[r2SCAN meta-GGA] BaSrCrNbO6 (F-43m), spins ferromagnetic: net spin moment = 0.30 μB per atom
[PBEsol+SOC] GdAu2Si2 (No. 129): net spin moment = 1.38 μB per atom
[r2SCAN meta-GGA] ErCu2As2 (No. 164), using the UCu2As2 cell parameters: net spin moment = 0.57 μB per atom
[BEEF-vdW] LaMnGe (No. 129), +2% strain applied along the [001] axis: net spin moment = 0.63 μB per atom